## K2HgO2(101) surface (space group I4/mmm), terminated by K over O
DFT (r2SCAN) results
filled surface-state level above E_v: 0.19 eV
isotropic part of the surface stress tensor (positive for tension): -0.1 N/m

## CuAgZn2(001) surface (space group P4/mmm), terminated by a half-occupied layer of Ag over Zn
DFT (r2SCAN) results
surface formation energy: 1.35 J m⁻²